{"compound": "ordered ZnSe0.25S0.75", "space_group": "P-43m", "system": "iron interstitial defect, atomically ordered alloy", "method": "DD-RSH-CAM", "distance from the Fe atom to its nearest neighbour, S (charge +2) [Å]": 2.35, "distance from the Fe atom to its nearest neighbour, S (charge +1) [Å]": 2.41, "distance from the Fe atom to its nearest neighbour, S (charge -1) [Å]": 2.39}